Simulation summary

Within PBEsol, a neutral carbon interstitial in GeSi<sub>2</sub>C<sub>2</sub>Sn (I-4m2) (54 atoms per supercell) is found to have a density of states within about 0.4 eV of the Fermi level of 0.154 states/eV per atom.

The (001) surface of V4GaS8 (F-43m) (9.6 Å film) was studied in r2SCAN (remark: doubtful), where its work function equals 5.26 eV.

spinel CdIn2O4 (Fd-3m) was studied in HSE06@PBE, where its calculated band gap equals 2.48 eV.

Within PBE, RbLuOS (R3m) is found to have a lattice constant a of 3.683 Å and a lattice constant c of 21.59 Å.

Within optB88-vdW, substitutional tantalum on the tungsten site in ZrWMo<sub>2</sub>Si<sub>4</sub> (Pmm2) (1 in every 4 substituted) is found to have a density of states within about 0.4 eV of the Fermi level of 0.526 states/eV per atom.

The (100) face of platinum dibismuthide (PtBi<sub>2</sub>) (I4/mmm) (t<sub>film</sub> = 5.1 Å) was studied in LDA, where its density of states within about 0.2 eV of the Fermi level equals 0.529 states/eV per atom.

Within PBE, zinc-blende SiGe (110) (4.0 Å layer with hydrogen surface passivation) is found to have an ionization potential of 5.04 eV.

Within PBE, Ir substituting for Pd (site 2 of 2) in PdSeS (P21/c) (12.5% Ir) is found to have a calculated gap between filled and empty levels of 0.000 eV.

A neutral iron-on-nickel antisite in FeNi<sub>4</sub> (I4/m) (iron-rich, 30 atoms/cell) was studied in SevenNet-0 (machine-learned potential), where its formation energy equals -0.08 eV.

Within r2SCAN, α-cesium lead iodide is found to have a hole mass (harmonic mean over directions) of 0.153 m_e.

A neutral tantalum vacancy in TaSSe (P6<sub>3</sub>mc) (24 atoms per supercell) was studied in PBE+D3(BJ), where its mean outward shift of the defect site's first shell of neighbours equals 0.021 Å and its largest shift of a host atom equals 0.127 Å.

Substitutional lead on the chromium site in cadmium chromium selenide (CdCr<sub>2</sub>Se<sub>4</sub>) (I4<sub>1</sub>/amd) (1 in every 8 substituted) was studied in PBE0 (remark: doubtful), where its calculated widest gap near the Fermi level equals 0.757 eV and its calculated gap between filled and empty levels equals 0.757 eV. Measurements on undoped CdCr2Se4 (spinel, Fd-3m) find a band gap of 1.32 eV.